When SiMe2Cl2 adsorbed on fluorinated monoclinic HfO2(-111), with 18.3 F per nm² (molecular adsorption, coverage 0.76 nm⁻²) is calculated with r2SCAN+rVV10 (remark: the surface is metastable, as it has a lower form), the net Bader charge of the adsorbate is 0.06 e and the adsorption-induced vacuum level shift is -0.20 eV. When HfCp(NMe2)3 adsorbed on bare Ru(0001) (coverage 0.99 per nm², intact) is calculated with r2SCAN+rVV10, the net Bader charge of the adsorbate is -0.04 e and the change in work function on adsorption (ΔΦ) is -2.06 eV. When CoCp2 adsorbed on hydroxylated monoclinic ZrO2(-111), with 4.5 bridging OH per nm² (molecular adsorption, coverage 0.75 nm⁻²) is calculated with r2SCAN+rVV10, the net Bader charge of the adsorbate is 0.05 e, the adsorption-induced vacuum level shift is -0.34 eV and the absolute Hirshfeld spin moment of the adsorbate is 0.96 μB. When CCCC adsorbed on the Mo (321) facet is calculated with rev-vdW-DF2, the net Bader charge of the adsorbate is -2.54 e, the adsorption-induced work function change at a coverage of one adsorbate per 1.11 nm² is 0.13 eV and the wavenumber of the stiffest harmonic adsorbate mode is 1276 cm-1. When adsorbed CH₃CH(CH₃)O on N/Ti-terminated TiN(100) is calculated with rev-vdW-DF2, the net Bader charge of the adsorbate is -0.59 e, the adsorption-induced work function change at a coverage of one adsorbate per 1.07 nm² is 0.12 eV and the wavenumber of the stiffest harmonic adsorbate mode is 3013 cm-1. We ran rev-vdW-DF2 on star-C4 adsorbed on Rh(111) (star-C4: three bare carbon atoms around a fourth) and found that its net Bader charge of the adsorbate is -0.94 e, its adsorption-induced work function change at a coverage of one adsorbate per 1.01 nm² is 0.13 eV and its wavenumber of the stiffest harmonic adsorbate mode is 917 cm-1. When Ta(NMe2)5 adsorbed on bare α-Al2O3(0001) (molecular adsorption, coverage 0.73 nm⁻²) is calculated with r2SCAN+rVV10 (remark: partly dissociated, with a bond stretched by over 18%; at best metastable, as a reacted form is lower in r2SCAN+rVV10), the net Bader charge of the adsorbate is 0.03 e and the adsorption-induced vacuum level shift is -1.19 eV. When SiH3(NMe2) adsorbed on W(110), with half a layer of O in threefold hollows (2×1) (coverage 0.88 per nm², intact) is calculated with r2SCAN+rVV10 (remark: partly dissociated, with a bond stretched by over 18%; at best metastable, as a reacted form is lower in r2SCAN+rVV10), the net Bader charge of the adsorbate is -0.25 e and the change in work function on adsorption (ΔΦ) is -0.75 eV. We ran rev-vdW-DF2 on Mo(N(CH3)2)3(NH) adsorbed on Mo/N-terminated β-Mo2N(001) and found that its net Bader charge of the adsorbate is -0.87 e, its adsorption-induced work function change at a coverage of one adsorbate per 1.62 nm² is -0.82 eV and its wavenumber of the stiffest harmonic adsorbate mode is 3370 cm-1. When SiMe3(NHSiMe3) adsorbed on amorphous SiO2 with 2.1 OSiMe3 and 2.1 OH per nm² (molecular adsorption, coverage 0.69 nm⁻²) is calculated with r2SCAN+rVV10 (remark: one small patch, and a learned potential made the glass; the surface is metastable, as it has a lower form), the net Bader charge of the adsorbate is 0.01 e and the adsorption-induced vacuum level shift is 0.15 eV. We ran r2SCAN+rVV10 on SiH3(NEt2) adsorbed on hydroxylated anatase TiO2(001), with 4.7 terminal OH per nm² (molecular adsorption, coverage 0.78 nm⁻²) (remark: the real surface's reconstruction is left out; at best metastable, as a reacted form is lower in r2SCAN+rVV10) and found that its net Bader charge of the adsorbate is 0.34 e and its adsorption-induced vacuum level shift is -0.53 eV. When CH₃ adsorbed on the CH-precovered (6.4 nm⁻²), Al/Ni-terminated NiAl(110) surface (A = 0.94 nm²) is calculated with rev-vdW-DF2 (remark: the layer rearranges into a lower form than its reference), the net Bader charge of the adsorbate is -0.50 e, the ΔΦ_ads is -0.25 eV and the wavenumber of the stiffest harmonic adsorbate mode is 2983 cm-1. When Mo(OH)Cl₄ adsorbed on the Si-terminated (10-11) surface of hexagonal MoSi₂ is calculated with rev-vdW-DF2 (remark: the surface itself rearranges), the net Bader charge of the adsorbate is -1.88 e, the adsorption-induced work function change at a coverage of one adsorbate per 1.07 nm² is 0.23 eV and the wavenumber of the stiffest harmonic adsorbate mode is 3460 cm-1. When IrH(CO)₃ adsorbed on the Ir (111) facet is calculated with rev-vdW-DF2, the net Bader charge of the adsorbate is -0.04 e, the adsorption-induced work function change at a coverage of one adsorbate per 1.03 nm² is 0.00 eV and the wavenumber of the stiffest harmonic adsorbate mode is 2053 cm-1. We ran r2SCAN+rVV10 on PH₃ on θ-TaN(0001) with a full NH layer in place of the next N layer (molecular adsorption, coverage 1.12 nm⁻²) (remark: an idealized termination) and found that its net Bader charge of the adsorbate is 0.00 e and its change in work function on adsorption (ΔΦ) is 0.00 eV. When H₂Se on Si(100)(2×1) with a single OH and a single H on each dimer, the OH groups aligned on one side of the row (molecular adsorption, coverage 0.85 nm⁻²) is calculated with r2SCAN+rVV10, the net Bader charge of the adsorbate is 0.04 e and the adsorption-induced vacuum level shift is 0.12 eV.